DFT results

Calculations on TiFeRuSn (F4̄3m) with r²SCAN yield a dNN(Fe–Sn) of 2.67 Å, a dNN(Ti–Fe) of 2.67 Å and a dNN(Ti–Ru) of 2.67 Å.
With r²SCAN, we obtain for Na₄CePu₃S₈ (R3̄m) a dNN(Pu–S) of 2.81 Å, a dNN(Ce–S) of 2.84 Å and a dNN(Na–S) of 2.94 Å.
With r²SCAN, we obtain for BaMg₂GeSi (I4mm) a dNN(Ge–Si) of 2.55 Å, a dNN(Mg–Si) of 2.77 Å and a dNN(Ba–Ge) of 3.53 Å.
With r²SCAN, we obtain for CuAuIn₂ (Amm2) a dNN(Cu–Au) of 2.64 Å, a dNN(Cu–In) of 2.67 Å and a dNN(Au–In) of 2.84 Å.
With r2SCAN+U, we obtain for Mg₂ZnNpO₆ (R3) a dNN(Mg–O) of 2.03 Å, a dNN(Zn–O) of 2.05 Å and a dNN(Np–O) of 2.06 Å.
With r2SCAN+rVV10, we obtain for Cs2Pd2USe4 (C2/m) a dNN(Pd–Se) of 2.50 Å, a dNN(U–Se) of 2.80 Å and a dNN(Cs–Se) of 3.55 Å.
With r²SCAN, we obtain for Ca₂Ti₂SnO₈ (C2/m) a dNN(Ti–O) of 1.89 Å, a dNN(Sn–O) of 2.06 Å and a dNN(Ca–O) of 2.31 Å.
Calculations on Sc₈CS₃ (R3̄m) with r²SCAN yield a dNN(Sc–C) of 2.29 Å and a dNN(Sc–S) of 2.50 Å.
Calculations on CuCrTiSe₄ (Imma) with r²SCAN yield a dNN(Cu–Se) of 2.37 Å, a dNN(Cr–Se) of 2.55 Å and a dNN(Ti–Se) of 2.56 Å.
With r2SCAN+U, we obtain for BaAcCrO₄ (I4mm) a dNN(Cr–O) of 1.99 Å, a dNN(Ac–O) of 2.57 Å and a dNN(Ba–O) of 2.63 Å.
With r²SCAN, we obtain for ordered ScRh₂Ga₀.₅Al₀.₅ (P4/mmm) a dNN(Rh–Al) of 2.67 Å, a dNN(Sc–Rh) of 2.67 Å and a dNN(Rh–Ga) of 2.68 Å.
Calculations on K2Os3NbO12 (C2) with r²SCAN yield a dNN(Os–O) of 1.84 Å, a dNN(Nb–O) of 1.87 Å and a dNN(K–O) of 2.78 Å.
Calculations on La2Ir4ZnP3 (P-4m2) with r²SCAN yield a dNN(Ir–P) of 2.33 Å, a dNN(Ir–Zn) of 2.46 Å and a dNN(La–Ir) of 3.14 Å.
With r²SCAN, we obtain for RbPdF₄ (C2/c) a dNN(Pd–F) of 1.93 Å and a dNN(Rb–F) of 2.81 Å.
Calculations on KTlGe₂Cl₆ (C2/c) with r2SCAN+rVV10 yield a dNN(Ge–Cl) of 2.31 Å, a dNN(K–Cl) of 3.03 Å and a dNN(Tl–Cl) of 3.10 Å.
Calculations on C₁₉H₁₅FeNO₃ (P1̄) with r2SCAN+rVV10 yield a dNN(H–C) of 1.08 Å, a dNN(N–O) of 1.23 Å, a dNN(C–O) of 1.24 Å, a nearest-neighbour spacing d(C–C) of 1.34 Å and a dNN(Fe–C) of 2.01 Å.
With r²SCAN, we obtain for LiInSeS (I212121) a dNN(Li–S) of 2.45 Å, a dNN(In–S) of 2.49 Å and a dNN(Li–Se) of 2.55 Å.
Calculations on cerium tetrabromide (C2/m) with r2SCAN+rVV10 yield a dNN(Ce–Br) of 2.66 Å.
Calculations on Fe2Ta2O7 (C2/m) with r2SCAN+U yield a dNN(Ta–O) of 1.85 Å and a dNN(Fe–O) of 2.08 Å.
With r2SCAN+rVV10, we obtain for CsCaAlTe₃ (Cmcm) a dNN(Al–Te) of 2.58 Å, a dNN(Ca–Te) of 3.14 Å and a dNN(Cs–Te) of 3.85 Å.
With r²SCAN, we obtain for ScCr₂S₄ (Imma) a dNN(Cr–S) of 2.37 Å and a dNN(Sc–S) of 2.54 Å.
Calculations on C15 NpNi₂ with r²SCAN yield a nearest-neighbour spacing d(Ni–Ni) of 2.51 Å and a dNN(Np–Ni) of 2.94 Å.
With r2SCAN+rVV10, we obtain for C₁₀H₁₄ (P2₁/c) a dNN(C–H) of 1.09 Å and a nearest-neighbour spacing d(C–C) of 1.31 Å.
Calculations on La₂ZnGa₃Al₄ (P4̄m2) with r²SCAN yield a dNN(Ga–Al) of 2.52 Å, a dNN(Zn–Al) of 2.57 Å and a dNN(La–Al) of 3.33 Å.
With r²SCAN, we obtain for Zr₃Co₂In₃ (P6̄2m) a dNN(Zr–Co) of 2.73 Å and a dNN(Co–In) of 2.87 Å.
With r²SCAN, we obtain for CrPa₄O₁₀ (P1̄) a dNN(Cr–O) of 2.16 Å and a dNN(Pa–O) of 2.21 Å.
Calculations on K₄Cu₄OCl₁₀ (C2/c) with r2SCAN+U yield a dNN(Cu–O) of 1.92 Å, a dNN(Cu–Cl) of 2.25 Å and a dNN(K–Cl) of 3.06 Å.
With r2SCAN+rVV10, we obtain for Tl2MnNp2Se6 (C2/m) a dNN(Mn–Se) of 2.73 Å, a dNN(Np–Se) of 2.83 Å and a dNN(Tl–Se) of 3.26 Å.
With r2SCAN+rVV10, we obtain for K₂InCl₃ (Pmmn) a dNN(In–Cl) of 2.73 Å and a dNN(K–Cl) of 3.09 Å.
Calculations on LaHBrCl (R3m) with r2SCAN+rVV10 yield a dNN(La–H) of 2.35 Å, a dNN(La–Cl) of 2.93 Å and a dNN(H–Br) of 3.05 Å.
With r²SCAN, we obtain for Na4CeNp3S8 (R-3m) a dNN(Np–S) of 2.83 Å, a dNN(Ce–S) of 2.85 Å and a dNN(Na–S) of 2.94 Å.
Calculations on RbGeTaSe₅ (P1̄) with r2SCAN+rVV10 yield a dNN(Ge–Se) of 2.33 Å, a dNN(Ta–Se) of 2.45 Å and a dNN(Rb–Se) of 3.50 Å.